Formula	Space group	Case	Functional	Remark	Result
Li-Mg-Ir-Sn compound LiMgIr4Sn4	No. 25	under biaxial strain of -0.75% in the (001) plane	r2SCAN	doubtful	strain energy 1.196 meV atom⁻¹
1T-HfSe2	-	+3% uniaxial deformation along [0001], cell otherwise fixed	MN12-SX	-	CBM effective mass 0.52 m0
rubidium molybdenum fluoride Rb2MoF6	No. 164	-	LDA	-	ΔHf -2.89 eV atom⁻¹
C10H34N4Rb2O22P4	No. 2	-	PBEsol	doubtful	mh* (harmonic average over directions) 6.693 m0